When monoclinic BaLaBS₄ in No. 11 is calculated with r2SCAN, the formation energy per atom is -1.84 eV atom⁻¹. We ran r2SCAN on In15SnO24 in C2 and found that its formation energy per atom is -1.83 eV atom⁻¹.